Calculated properties

Co3Ge2Si (P1) / DFT-r2SCAN / electrons per atom (filled shells, Co 3d) 8.1 / band centre from the Fermi level (filled shells, Co 3d) -1.96 eV / electrons per atom (filled shells, Ge 4s) 1.4 / band centre from the Fermi level (filled shells, Ge 4s) -9.76 eV / electrons per atom (filled shells, Ge 4p) 2.8 / band centre from the Fermi level (filled shells, Ge 4p) -5.11 eV
KFePdF6 (P312) / r²SCAN+U / electrons per atom (filled shells, F 2p) 5.7 / band centre from the valence band top (filled shells, F 2p) -3.47 eV
Ho₃(SeO₃)₄F (P6₃mc, #186) / DFT-r2SCAN / electrons per atom (filled shells, Ho 5d) 1.1 / band centre from the valence band top (filled shells, Ho 5d) -3.47 eV / electrons per atom (filled shells, Se 4p) 2.1 / band centre from the valence band top (filled shells, Se 4p) -4.67 eV / electrons per atom (filled shells, O 2p) 4.9 / band centre from the valence band top (filled shells, O 2p) -2.48 eV
IrSn (P6/mmm) / DFT-r2SCAN / electrons per atom (filled shells, Ir 5d) 8.2 / band centre from the Fermi level (filled shells, Ir 5d) -2.95 eV / electrons per atom (filled shells, Sn 5s) 1.4 / band centre from the Fermi level (filled shells, Sn 5s) -8.27 eV / electrons per atom (filled shells, Sn 5p) 2.5 / band centre from the Fermi level (filled shells, Sn 5p) -4.23 eV
LaPd₂Si₂ (P4/nmm, #129) / DFT-r2SCAN / electrons per atom (filled shells, Si 3p) 2.8 / band centre from the Fermi level (filled shells, Si 3p) -3.25 eV
Mg2CoIrAs2 (Ibam) / DFT-r2SCAN / electrons per atom (filled shells, Co 3d) 8.0 / band centre from the Fermi level (filled shells, Co 3d) -2.02 eV / electrons per atom (filled shells, Ir 5d) 8.2 / band centre from the Fermi level (filled shells, Ir 5d) -3.18 eV / electrons per atom (filled shells, As 4s) 1.7 / band centre from the Fermi level (filled shells, As 4s) -12.18 eV
ordered LaPd₂As₁.₅P₀.₅ (P4̄m2, #115) / DFT-r2SCAN / electrons per atom (filled shells, As 4s) 1.6 / band centre from the Fermi level (filled shells, As 4s) -11.57 eV / electrons per atom (filled shells, As 4p) 3.6 / band centre from the Fermi level (filled shells, As 4p) -3.81 eV / electrons per atom (filled shells, P 3p) 3.5 / band centre from the Fermi level (filled shells, P 3p) -4.01 eV
Ba₃Y₃ScSe₈ (R3̄m, #166) / r²SCAN+rVV10 / electrons per atom (filled shells, Ba 5p) 6.0 / band centre from the Fermi level (filled shells, Ba 5p) -14.47 eV / electrons per atom (filled shells, Y 4d) 1.9 / electrons per atom (filled shells, Sc 3d) 1.6 / electrons per atom (filled shells, Se 4p) 5.0 / band centre from the Fermi level (filled shells, Se 4p) -4.10 eV